DFT results

We ran DFT-HSE06 on a Cu_Si center in alpha-quartz O2Si (P3221) (charge 0, spin 3/2, about C2 symmetry, nucleus: O with 1 Si at 1.63 Å and 1 Cu at 1.78 Å, 1.78 Å from the atom with the most spin, mean of 2 alike) and found that its Np↑ − Np↓ in the atom's PAW sphere is 0.351 electrons.

We ran DFT-HSE06 on the (H_i–N_i) defect complex in 2H-AlN (charge +1, spin 1/2, about C1 symmetry, nucleus: N with 1 H at 1.03 Å, 1 N at 1.34 Å and 2 Al at 1.90 to 1.93 Å, part of the defect, 1.34 Å from the atom with the most spin) and found that its Np↑ − Np↓ in the atom's PAW sphere is 0.126 electrons.

When Si on Hf's site next to interstitial O in monoclinic HfO2 (P21/c) (charge +1, spin 1/2, about C1 symmetry, nucleus: O with 1 Si at 1.77 Å and 2 Hf at 2.08 to 2.18 Å, 2.28 Å from the atom with the most spin) is calculated with DFT-HSE06, the Np↑ − Np↓ in the atom's PAW sphere is 0.073 electrons.

We ran DFT-HSE06 on the (F_C–O_i) defect complex in 4H-CSi (4H polytype, charge 0, spin 1/2, on the quasi-cubic site of C, about Cs symmetry, nucleus: O with 2 Si at 1.64 to 1.65 Å, part of the defect, 2.79 Å from the atom with the most spin) (remark: probably depends on the cell's size) and found that its Np↑ − Np↓ in the atom's PAW sphere is 0.004 electrons.

We ran DFT-HSE06 on a V_Ti center in tetragonal O3SrTi (charge -1, spin 1/2, about C1 symmetry, nucleus: O with 1 Ti at 1.76 Å and 4 Sr at 2.58 to 2.71 Å, 3.47 Å from the atom with the most spin) (remark: this charge is never the stable one; the state is in doubt; some of the distortion may be the host's own) and found that its Np↑ − Np↓ in the atom's PAW sphere is 0.007 electrons.

When the (N_O–V_O) defect complex in wurtzite OZn (P63mc) (charge 0, spin 1/2, about Cs symmetry, nucleus: O with 4 Zn at 1.97 to 1.99 Å, 3.78 Å from the atom with the most spin) is calculated with DFT-HSE06 (remark: this charge is never the stable one), the Np↑ − Np↓ in the atom's PAW sphere is 0.020 electrons.

When F on O's site next to a vacancy of Ga in β-Ga2O3 (C2/m) (charge +1, spin 3/2, on the Ga site with 4 O at a mean 1.84 Å and the O site with 3 Ga at a mean 1.91 Å, about Cs symmetry, nucleus: O with 3 Ga at 2.01 to 2.06 Å, 3.03 Å from the atom with the most spin) is calculated with DFT-HSE06 (remark: the ground state is unsure), the Np↑ − Np↓ in the atom's PAW sphere is 0.698 electrons.

We ran DFT-HSE06 on O on N's site next to a vacancy of Si in Si2N2O (Cmc21) (charge 0, spin 1/2, about C1 symmetry, nucleus: O with 2 Si at 1.62 to 1.64 Å, 2.73 Å from the atom with the most spin) and found that its Np↑ − Np↓ in the atom's PAW sphere is 0.010 electrons.

We ran DFT-HSE06 on the (N_O–V_O) defect complex in α-Al2O3 (charge +2, spin 1/2, about C1 symmetry, nucleus: O with 4 Al at 1.83 to 2.03 Å, 2.78 Å from the atom with the most spin) and found that its Np↑ − Np↓ in the atom's PAW sphere is 0.025 electrons.

We ran DFT-HSE06 on Ga on Sn's site in rutile SnO2 (P42/mnm) (charge 0, spin 1/2, about C2v symmetry, nucleus: O with 2 Sn at 2.19 Å and 1 Ga at 2.20 Å, with the most spin) and found that its Np↑ − Np↓ in the atom's PAW sphere is 0.713 electrons.

When a Ni_In center in bixbyite In2O3 (Ia-3) (charge 0, spin 1/2, on the In site with 6 O at a mean 2.18 Å, about Ci symmetry, nucleus: O with 1 Ni at 1.96 Å and 3 In at 2.19 to 2.25 Å, 1.96 Å from the atom with the most spin, mean of 2 alike) is calculated with DFT-HSE06, the Np↑ − Np↓ in the atom's PAW sphere is -0.035 electrons.

We ran DFT-HSE06 on Ga on N's site in wurtzite GaN (P63mc) (charge -1, spin 1/2, about Cs symmetry, nucleus: N with 4 Ga at 1.92 to 1.96 Å, 3.28 Å from the atom with the most spin, mean of 4 alike) and found that its Np↑ − Np↓ in the atom's PAW sphere is 0.034 electrons.

We ran DFT-HSE06 on a La_Hf center in ordered Hf0.5Zr0.5O2 (Pc) (polar orthorhombic phase, Hf and Zr in alternate (001) planes, charge +2, spin 3/2, about C1 symmetry, nucleus: O with 1 O at 2.08 Å, 2 Hf at 2.19 to 2.26 Å and 2 Zr at 2.22 to 2.34 Å, 6.34 Å from the atom with the most spin) (remark: a lower, rearranged state exists; the defect's images may have set the spin's place) and found that its Np↑ − Np↓ in the atom's PAW sphere is 0.345 electrons.

We ran DFT-HSE06 on the (O_i–O_i) defect complex in beta-N4Si3 (P63/m) (charge -1, spin 1/2, about C1 symmetry, nucleus: O with 2 Si at 1.64 to 1.69 Å, part of the defect, 2.24 Å from the atom with the most spin) and found that its Np↑ − Np↓ in the atom's PAW sphere is 0.071 electrons.

We ran DFT-HSE06 on a Sn_Ti center in anatase O2Ti (I41/amd) (charge +1, spin 1/2, about C2v symmetry, nucleus: O with 2 Ti at 2.13 Å and 1 Sn at 2.19 Å, with the most spin) and found that its Np↑ − Np↓ in the atom's PAW sphere is 0.701 electrons.

When a N_i center in c-BN (charge 0, spin 1/2, about D2 symmetry, nucleus: N with 1 N at 1.27 Å and 2 B at 1.44 Å, part of the defect and with the most spin, mean of 2 alike) is calculated with DFT-HSE06, the Np↑ − Np↓ in the atom's PAW sphere is 0.282 electrons.

When a B_Ge center in α-quartz GeO2 (P3121) (charge 0, spin 1/2, about C1 symmetry, nucleus: O with 1 Ge at 1.78 Å, with the most spin) is calculated with DFT-HSE06, the Np↑ − Np↓ in the atom's PAW sphere is 0.743 electrons.